Sn2BeCd3Se6 (#156) | HSE06 | theoretical energy band gap 0.79 eV
Ta8Nb3 (#12), at a pressure of 1.5 GPa | r2SCAN | D(E) averaged from about 0.4 eV below to about 0.4 eV above EF 1.283 states/eV per atom
Ca3Ag2Ga (#123), (100) plane strained biaxially by +2% | PBEsol | D(E) averaged from about 0.2 eV below to about 0.2 eV above EF 0.614 states/eV per atom | E_strain 5.094 meV/atom | mean biaxial stress (tension positive) 1.648 GPa
Ba6Ni5O15 (#155) | PBEsol | mean atomic volume 13.6 Å3/atom
WSSe (Pm), +0.75% uniaxial strain along [001] | PET-MAD-S 1.6+D3(BJ) (machine-learned potential) | mean atomic volume 19.5 Å3/atom
Sr3Sb2O8 (R-3m), +2% biaxial strain in the (0001) plane, other dimensions held | HSE06 | theoretical minimum vertical band gap 4.364 eV
SrSiV2O8 (#164) | PET-MAD-S 1.6+D3(BJ) (machine-learned potential) | mean atomic volume 13.2 Å3/atom
CdB2O3F2 (P31m) | SCAN+rVV10 | mean atomic volume 9.0 Å3/atom